r2SCAN gives Sr2CaV2O8 [R-3m] a basal-plane hole effective mass of 2.2 m₀ and an effective hole mass along the crystallographic c axis of 5.5 m₀.
r2SCAN predicts that CuNaF₃ [No. 14] has a hole effective mass along the b axis of 1.4 m₀ and a hole mass along the a-axis of 1.7 m₀.
r2SCAN+rVV10 gives PbSr₃Cl₈ [No. 139] a basal-plane hole effective mass of 1.3 m₀ and an effective hole mass along the crystallographic c axis of 5.9 m₀.
r2SCAN+U predicts that SmMoO4 [C2/c] has an effective mass of holes at 11° to the bc-plane normal of 8.0 m₀, a hole effective mass along the b axis of 17 m₀ and a hole eff. mass (11° from c) of 18 m₀.
r2SCAN predicts that Al₂SrO₄ [No. 40] has a hole effective mass along the b axis of 2.3 m₀, a hole mass along the a-axis of 2.4 m₀ and an effective hole mass along the crystallographic c axis of 10 m₀.
r2SCAN+rVV10 predicts that Ag₂RbTeCl₈ [No. 2] has a hole mass along an axis tilted 5° from [11̄1̄] of 0.35 m₀, a hole mass along an axis tilted 19° from [111̄] of 5.5 m₀ and a hole mass along an axis tilted 23° from [11̄1] of 15 m₀.
r2SCAN+rVV10 predicts that C₁₈H₃₄MgN₄O₁₄ [No. 2] has a hole mass 6° off the a-axis of 4.4 m₀ and an effective hole mass at 8 degrees from the direction perpendicular to the a–c plane of 15 m₀.
r2SCAN+rVV10 predicts that ordered W₀.₅Mo₀.₅S₂ [No. 164] has a basal-plane hole effective mass of 0.67 m₀ and an effective hole mass along the crystallographic c axis of 3.2 m₀.
r2SCAN+rVV10 predicts that Au2Se3 [C2/c] has a hole eff. mass (10° from c) of 0.57 m₀, a hole effective mass along the b axis of 1.2 m₀ and an effective mass of holes at 10° to the bc-plane normal of 3.2 m₀.
r2SCAN gives LiBaAlF6 [P21/c] a hole mass along an axis tilted 9° from [101] of 23 m₀.
r2SCAN gives RhAgS₂ [No. 156] a basal-plane hole effective mass of 1.2 m₀ and an effective hole mass along the crystallographic c axis of 1.5 m₀.
r2SCAN+rVV10 predicts that VBaSe₃ [No. 11] has a hole effective mass along the b axis of 3.7 m₀, a [101] hole mass of 17 m₀ and a [101̄] hole mass of 32 m₀.
r2SCAN predicts that alpha-uranophane (CaU₂Si₂O₁₀(OH)₂·5H₂O) has a hole effective mass along the b axis of 0.45 m₀ and a hole mass along the a-axis of 2.0 m₀.
r2SCAN gives Cs2SeO3 [P-3m1] a basal-plane hole effective mass of 5.1 m₀ and an effective hole mass along the crystallographic c axis of 2.6 m₀.
r2SCAN+U predicts that FeCoYO₅ [No. 14] has an effective hole mass along a direction tilted 9° from the normal to the a–b plane of 0.82 m₀, a hole mass 9° off the a-axis of 1.2 m₀ and a hole effective mass along the b axis of 10 m₀.
r2SCAN+U predicts that VRb₃OF₅ [No. 107] has a basal-plane hole effective mass of 25 m₀.